Calculated properties

When Y<sub>3</sub>AuAl<sub>3</sub>Si<sub>2</sub> [#189] is calculated with DFT (PBEsol), the formation energy from the elements is -0.76 eV atom⁻¹.

We ran SCAN on W<sub>2</sub>Si<sub>3</sub>C<sub>5</sub> [#156] (remark: doubtful: it includes the strain energy of another functional's geometry) and found that its formation energy from the elements is 0.20 eV atom⁻¹.

When SrPt<sub>2</sub>As<sub>2</sub> [#139] is calculated with SCAN+rVV10 (remark: doubtful: it includes the strain energy of another functional's geometry), the formation energy from the elements is -0.90 eV atom⁻¹.

When K4PdPtH4 [Cmmm] is calculated with DFT (r2SCAN), the formation energy from the elements is -0.35 eV atom⁻¹.